Simulation summary

r2SCAN+rVV10 predicts that the etch step (*N)2(*NH)Si(NH2) + HF(g) + HF(g) → (*N)2(*NH)SiF + HF(g) + NH3(g) (HF replacing NH2, with a second HF as the proton's relay) on β-Si3N4(0001) with 6.0 × 10^14 cm⁻² NH2 and 6.0 × 10^14 cm⁻² NH (periodic surface cell, 1.50 nm² in area) (remark: the saddle covers only a later part of the step) has a ZPVE correction to the activation barrier from the adsorbed state of 0.03 eV.
r2SCAN+rVV10 predicts that the reaction O-H* + Mn(MeCp)(CO)3 → O-Mn(CO)3* + MeCpH (first ligand exchange) on α-cristobalite SiO2(101) with 4.9 single Si-OH groups per nm² (slab model with a 1.63 nm² lateral cell) has a difference in zero-point energy between the transition state and the adsorbed state of -0.16 eV, a zero-point correction to ETS, with the separated reactants as the zero of energy of -0.15 eV, a ΔE_ZPE of adsorption, prior to reaction of 0.01 eV and a change in zero-point energy from the separated reactants to the separated products of -0.09 eV.
r2SCAN+rVV10 gives the reaction NH3(g) → NH2* + H* (dissociative adsorption; NH2 goes to the Ge adatom and H to the Ge rest atom) at an adatom and the nearest rest atom (bare Ge and bare Ge) on adatom-reconstructed clean Ge(111)-2×2 (slab model with a 1.66 nm² lateral cell) a difference in zero-point energy between the transition state and the adsorbed state of -0.16 eV, a zero-point correction to ETS, with the separated reactants as the zero of energy of -0.08 eV, a ΔE_ZPE of adsorption, prior to reaction of 0.09 eV and a zero-point vibrational contribution to the energy of reaction, with the separated reactants as the zero of energy and the product as the final state of -0.04 eV.
r2SCAN+rVV10 gives the etch step (*Si)3SiCl + HF(g) → (*Si)2SiClF + *SiH (HF breaking the Si-Si back bond) on H-terminated Si(111) (one H per surface Si atom) (simulation box with 1.15 nm² in-plane area) (remark: other bonds change too) a change in zero-point energy from the adsorbed reactant to the transition state of -0.14 eV, a ZPE correction to ETS (referenced to the separated reactants) of -0.09 eV and a zero-point energy difference, product minus isolated reactants of 0.03 eV.
r2SCAN+rVV10 gives the reaction O-H* + AlMe3 → O-AlMe2* + CH4 (first ligand exchange) on GaAs(110), outermost Ga atoms each bonded to one OH, outermost As atoms each bonded to one H (slab model with a 1.35 nm² lateral cell) a difference in zero-point energy between the transition state and the adsorbed state of -0.11 eV, a zero-point correction to ETS, with the separated reactants as the zero of energy of -0.01 eV, a ΔE_ZPE of adsorption, prior to reaction of 0.10 eV and a change in zero-point energy from the separated reactants to the separated products of 0.08 eV.
r2SCAN+rVV10 gives the etch step CHF3(g) → CF2 (near the surface, with no covalent bond to it) + F (on 1 Al) + H (on 1 O) (CHF3 breaking its C-F bond) on unmodified α-Al2O3(0001) surface (periodic surface cell, 1.37 nm² in area) (remark: other bonds change too) a ZPVE correction to the activation barrier from the adsorbed state of -0.17 eV and a ZPE(TS) − ZPE(separated reactants) of -0.14 eV.
r2SCAN+rVV10 gives the reaction AlMe2(OiPr) → AlMe(OiPr)* + Me* (dissociative adsorption) on bare monoclinic HfO2(-111) (simulation box cross-sectional area: 1.31 nm2) a ZPE(TS) − ZPE(adsorbed reactants) of -0.02 eV, a ΔZPE‡ relative to the separated reactants of 0.02 eV, a ΔE_ZPE for reactant adsorption before reaction of 0.03 eV and a zero-point correction to the overall reaction energy from separated reactants to product of 0.04 eV.
r2SCAN+rVV10 predicts that the reaction N-GaMe2* + N2H4 → N-GaMe(NHNH2)* + CH4 (co-reactant's ligand exchange; following N-H* + GaMe3 → N-GaMe2* + CH4; the grafted Ga is bonded to one N and one NH2 of the surface) on GaN(10-10) slab whose top Ga atoms each carry one NH2 and whose top N atoms each carry one H (simulation box cross-sectional area: 0.99 nm2) has a ZPE(TS) − ZPE(adsorbed reactants) of -0.15 eV, a ΔZPE‡ relative to the separated reactants of -0.13 eV, a ΔE_ZPE for reactant adsorption before reaction of 0.02 eV and a ZPE(separated products) − ZPE(separated reactants) of -0.05 eV.